Computed values

crystal & space group & case & method & result \\
\hline
monoclinic UCs3Se4 & #13 & - & r²SCAN+rVV10 & band centre from the valence band top (filled shells, Se 4p) -1.31 eV \\
Ca3Pd7Cu2 & R-3m & - & DFT (r2SCAN) & nearest neighbours (Pd–Cu) 2.56 Å; nearest neighbours (Pd–Pd) 2.68 Å; nearest neighbours (Ca–Pd) 3.09 Å; nearest neighbours (Ca–Cu) 3.11 Å \\
Nb12PtIn3 & Pmmm & - & DFT (r2SCAN) & permittivity at 633 nm (ε1) -6.0; permittivity at 633 nm (ε2) 32 \\
monoclinic HfAg2RbF8 & #12 & - & DFT (r2SCAN) & electrons per atom (filled shells, Rb 4p) 6.0; band centre from the valence band top (filled shells, Rb 4p) -8.79 eV; electrons per atom (filled shells, Ag 4d) 9.6; band centre from the valence band top (filled shells, Ag 4d) -1.83 eV; electrons per atom (filled shells, Hf 5d) 1.4; band centre from the valence band top (filled shells, Hf 5d) -5.03 eV \\
orthorhombic SnP2 & #65 & 119Sn Mössbauer spectroscopy & DFT (r2SCAN) & isomer shift against CaSnO3 or SnO2 (Sn) 2.69 mm/s; quadrupole splitting (Sn) 1.01 mm/s; field gradient Vzz (Sn) -12.1 ×10²¹ V/m²; field gradient's asymmetry (Sn) 0.17 \\
hexagonal V3Nb2Ge & #194 & - & DFT (r2SCAN) & plasma frequency 3.39 eV; rms Fermi velocity 2.69 ×10⁵ m/s; resistivity times mean free path 12.6 ×10⁻¹⁶ Ω m²; lowest plasma frequency 3.16 eV; highest plasma frequency 3.81 eV; resistivity times mean free path along best axis 10.1 ×10⁻¹⁶ Ω m² \\
TlInCr2O8 & C2/m & - & hybrid DFT (HSE06) & calculated least direct gap 3.54 eV; calculated band gap with spin-orbit coupling 3.41 eV; calculated least direct gap with spin-orbit coupling 3.53 eV \\
triclinic CeSe4Cl6 & #2 & - & r²SCAN+rVV10 & energy of formation -1.16 eV per atom \\
trigonal Ti2MnTe6 & #164 & - & r²SCAN+rVV10 & volume 27.2 Å³ per atom \\
monoclinic MnCd2PbO6 & #14 & - & r²SCAN+U & magnetisation 0.30 T \\
cubic SnNi4Mg & #216 & - & DFT (r2SCAN) & electrons per atom (filled shells, Ni 3d) 8.9; band centre from the Fermi level (filled shells, Ni 3d) -1.86 eV; electrons per atom (filled shells, Sn 5s) 1.6; band centre from the Fermi level (filled shells, Sn 5s) -8.34 eV; electrons per atom (filled shells, Sn 5p) 3.2; band centre from the Fermi level (filled shells, Sn 5p) -4.41 eV \\
monoclinic AlPS4 (aluminium thiophosphate) & #14 & - & r²SCAN+rVV10 & electron mass (along b) 0.68 m_e; electron mass (at 5° from c) 0.71 m_e; electron mass (at 5° from the normal to the bc plane) 4.5 m_e \\
BaIrAs & P213 & - & r²SCAN+rVV10 & permittivity at 633 nm (ε1) 9.8; permittivity at 633 nm (ε2) 12 \\
hexagonal Al2Au3Mg3 & #193 & - & DFT (r2SCAN) & interband ε2 (0.5 eV) 127; interband ε2 (0.75 eV) 69; interband ε2 (1 eV) 59; interband ε2 (1.25 eV) 43; interband ε2 (1.5 eV) 35; interband ε2 (2 eV) 20 \\
monoclinic NiCuF4 & #14 & - & r²SCAN+U & electrons per atom (filled shells, Cu 3d) 9.1; band centre from the valence band top (filled shells, Cu 3d) -2.87 eV; electrons per atom (filled shells, Ni 3d) 8.1; band centre from the valence band top (filled shells, Ni 3d) -1.78 eV; electrons per atom (filled shells, F 2p) 5.7; band centre from the valence band top (filled shells, F 2p) -3.35 eV \\
SrAs2O6 & C2/c & - & DFT (r2SCAN) & nearest neighbours (As–O) 1.65 Å; nearest neighbours (Sr–O) 2.58 Å \\